Simulation summary

Compound, Case, Theory, Remark, Result
am-Ga2O3, "Ga atom (bonded to 4 O; 3.20 Å from the defect) at an O vacancy holding two H (charge 0; as two H on metals; the missing O was bonded to 3 Ga; nearest metals Ga at 1.8 Å, Ga at 1.8 Å, Ga at 2.5 Å, Ga at 3.1 Å and Ga at 3.5 Å)", r²SCAN, such values missed their lab check; a learned potential made the glass, quadrupole coupling C_Q of ⁷¹Ga 24.5 MHz; field-gradient asymmetry η 0.16
amorphous indium gallium oxide with an atomic In:Ga ratio of 1:1, "Ga atom (bonded to 4 O at 1.83 to 1.90 Å) (the higher in coupling of 2 such), defect-free, quenched sample 3", LAK on r2SCAN geometries, such values missed their lab check; a learned potential made the glass, quadrupole coupling C_Q of ⁷¹Ga 17.4 MHz
amorphous InGaZnO4 of low density (5.53 g/cm³), "Ga atom (bonded to 4 O at 1.83 to 1.91 Å), defect-free, quenched sample 7", HSE06 on r2SCAN geometries, such values missed their lab check; a learned potential made the glass, quadrupole coupling C_Q of ⁷¹Ga -19.1 MHz
non-crystalline In–Ga–Zn oxide with [In]:[Ga]:[Zn] = 1:1:2, "Ga atom (bonded to 4 O; 3.81 Å from the defect) at interstitial H (charge +1; as a hydroxyl; nearest metals Zn at 2.5 Å, Zn at 2.6 Å, In at 2.7 Å, In at 2.8 Å and Ga at 2.9 Å)", HSE06 on r2SCAN geometries, such values missed their lab check; a learned potential made the glass; includes a lasting rearrangement of the glass, quadrupole coupling C_Q of ⁷¹Ga 13.4 MHz
amorphous gallium zinc oxide with an atomic Ga:Zn ratio of 1:1, "Ga atom (bonded to 4 O; 3.13 Å from the defect) at interstitial H (charge +1; as a hydroxyl; nearest metals Ga at 2.2 Å, Zn at 2.4 Å, Zn at 2.5 Å, Zn at 2.6 Å and Ga at 2.7 Å)", HSE06 on r2SCAN geometries, such values missed their lab check; a learned potential made the glass, quadrupole coupling C_Q of ⁷¹Ga -12.6 MHz
non-crystalline In–Ga–Zn oxide with [In]:[Ga]:[Zn] = 1:3:6, "Ga atom (neighbours O at 1.85, 1.86 and 1.91 Å; H at 1.54 Å; nearest metal Zn at 3.01 Å; 1.54 Å from the defect) at an O vacancy holding one H (charge -1; as H on metal; the missing O was bonded to 1 In, 1 Ga and 1 Zn; nearest metals Ga at 2.1 Å, Zn at 2.3 Å, Zn at 3.1 Å, In at 3.4 Å and Zn at 3.5 Å)", HSE06 on r2SCAN geometries, "such values missed their lab check; a learned potential made the glass; it may ionize in a larger cell; metals trap two of the electrons, and in HSE06 such forms are almost never as stable as charge +1", quadrupole coupling C_Q of ⁷¹Ga -28.9 MHz; field-gradient asymmetry η 0.59
amorphous gallium zinc oxide with an atomic Ga:Zn ratio of 2:1, "Ga atom (bonded to 4 O; 2.89 Å from the defect) at interstitial H (charge -1; as H on metal; nearest metals Ga at 1.6 Å, Zn at 1.8 Å, Ga at 2.9 Å, Ga at 3.2 Å and Zn at 3.2 Å)", r²SCAN, such values missed their lab check; a learned potential made the glass; usually not the lowest form at this charge; includes a lasting rearrangement of the glass, quadrupole coupling C_Q of ⁷¹Ga -26.9 MHz; field-gradient asymmetry η 0.14
amorphous gallium zinc oxide with an atomic Ga:Zn ratio of 5:1, "Ga atom (with a share of the trapped electrons; neighbours O at 1.85 and 1.92 Å; H at 1.63 Å; nearest metal Ga at 2.48 Å; 1.35 Å from the defect) at an O vacancy holding one H (charge -1; as H on metal; the missing O was bonded to 3 Ga; nearest metals Ga at 1.3 Å, Ga at 2.0 Å, Ga at 2.4 Å, Ga at 3.0 Å and Ga at 3.5 Å)", r²SCAN, "such values missed their lab check; a learned potential made the glass; metals trap two of the electrons, and in HSE06 such forms are almost never as stable as charge +1; the sign means little, as η is near 1", quadrupole coupling C_Q of ⁷¹Ga 16.8 MHz; field-gradient asymmetry η 0.84